Within r²SCAN ΔSCF on r²SCAN+rVV10 geometries, a Zr atom (in C8H25N4Zr; bonded to 4 N, and to O of the surface) of reacted Zr(NMe2)4 (turned into C8H25N4Zr (with H from the slab, on O)) on Si0.5Ge0.5(100) with Si–OH and Ge–H on every dimer, alternating sides along the dimer row (at a coverage of 0.82/nm²) (remark: not checked against measurements; one random arrangement of the alloy; other products may be lower; less sure for a transition metal in a compound) is found to have an initial-state part of the Zr 3d5/2 shift (relative to Zr bonded to 4 N in gaseous Zr(NMe2)4) of 0.79 eV.